Calculated properties

Compound  System  Method  Remark  Result
H-covered Si(110) surface, apart from the reacting sites  reaction SiHCl3(g) → SiHCl2* + Cl* (dissociative adsorption) at two top atoms that surface each other across a trough (bare Si and bare Si), 1.25 nm² surface cell  r²SCAN+rVV10  not checked against measurements  pre-reaction adsorption energy, negative when bound -0.30 eV; reaction energy from separated reactants to product -2.18 eV
NH2/NH-terminated β-Si3N4(0001) (6.0 and 6.0 nm⁻², respectively)  reaction N-SiH2Cl* + NH2 → N-SiHCl* + NH3 (hydrogen abstraction by a radical; following N-H* + SiH2Cl2 → N-SiH2Cl* + HCl; the grafted Si is bonded to one NH of the surface), 1.50 nm² supercell  rev-vdW-DF2//r²SCAN+rVV10  not checked against measurements; no other adsorption site was searched  reactant Ead (negative for exothermic adsorption) -0.24 eV
hydroxylated α-quartz SiO2(0001) with 9.7 geminal silanols per nm²  etch step (*O)2Si(OH)2 + HBr(g) → (*O)2SiBr(OH) + H2O(g) (HBr replacing OH), 1.44 nm² surface cell  rev-vdW-DF2//r²SCAN+rVV10  not checked against measurements  binding energy of the reactant on the surface before reaction (negative if bound) -0.21 eV; reaction energy ΔE = E(separated products) − E(separated reactants) 0.56 eV; E(adsorbed products) − E(separated reactants) 0.37 eV; desorption energy (E_des) of the gas-phase product 0.18 eV
otherwise H-saturated 4H-SiC(000-1)  reaction SiH4(g) → SiH3* + H* (dissociative adsorption) at two neighbouring top atoms (bare C and bare C), 0.98 nm² surface cell  HSE06-D3(BJ)//r²SCAN+rVV10  not checked against measurements  pre-reaction adsorption energy, negative when bound -0.37 eV; reaction energy from separated reactants to product -4.70 eV
ScF3(100) at its fivefold site  ligand transfer F* + BCl3 → Cl* + BFCl2, which hands Cl to a top Sc atom (originally bonded to 5 F), 1.62 nm² cell  r²SCAN+rVV10  not checked against measurements  binding energy of the reactant on the surface before reaction (negative if bound) -1.27 eV; reaction energy ΔE = E(separated products) − E(separated reactants) -0.56 eV; E(adsorbed products) − E(separated reactants) -1.86 eV; desorption energy (E_des) of the gas-phase product 1.30 eV
Si0.5Ge0.5(100)-(2×1) with one F per dimer atom  etch step F2(g) → F (on a further Ge and a further Ge) + F (on its neighbour Si), with the surface's Ge-Ge parted (the first reaction of F2 near the Ge-Si back bond of (*Si)2GeF2; once the site has reacted with 1 F2), Ge site with initial d(Ge–F) = 1.72, 1.77 Å and d(Ge–Si) = 2.39, 2.40 Å, 1.22 nm² supercell  rev-vdW-DF2//r²SCAN+rVV10  not checked against measurements; one random arrangement of the alloy  binding energy of the reactant on the surface before reaction (negative if bound) -0.15 eV; reaction energy relative to the separated reactants -5.20 eV
adsorbate-free AlN(10-10)  etch step Br2(g) → Br (on 1 Al and 1 N) + Br (on 1 Al) (Br2 breaking its Br-Br bond), 0.93 nm² surface cell  RPBE//r²SCAN+rVV10  not checked against measurements  initial-state adsorption energy Ead (negative for binding) -0.94 eV; product energy relative to the separated reactants -1.70 eV
a-InGaZnO4 surface, OH coverage 6.9 nm⁻²  reaction O-Zr(NEtMe)3* + H2O → O-Zr(NEtMe)2(OH)* + HNEtMe (co-reactant's ligand exchange; following O-H* + Zr(NEtMe)4 → O-Zr(NEtMe)3* + HNEtMe; the grafted Zr is bonded to one O and one OH of the surface), 1.16 nm² surface cell  HSE06-D3(BJ)//r²SCAN+rVV10  not checked against measurements; one patch of a glass that a learned potential made  pre-reaction adsorption energy, negative when bound -0.87 eV; net reaction energy including product desorption, from separated reactants to separated products -1.00 eV; overall reaction energy at the best site found, separated reactants to separated products -1.61 eV; reaction energy excluding product desorption (separated reactants to adsorbed products) -1.55 eV; E_des of the gaseous product 0.55 eV